At the DD-PBE0 on HSE06 geometries level, the S<sub>O</sub>–Sn<sub>Si</sub> complex in quartz (silicon(IV) oxide) in P3<sub>2</sub>21, #154 (q = +3, S = 1/2, approximately C1 symmetry) shows a total spin population on the O atoms of 0.34 electrons, a total spin population on the S atoms of 0.66 electrons, a total spin population on the Si atoms of 0.00 electrons and a total spin population on the Sn atoms of 0.00 electrons.